When a Sn_In center (site 4 of 6) in GaIn₃Se₂S₂ in P3m1, no. 156 (1 in every 18 substituted) is calculated with DD-r²SCANH (remark: doubtful), the total spin moment m_s of the cell is 1 μB.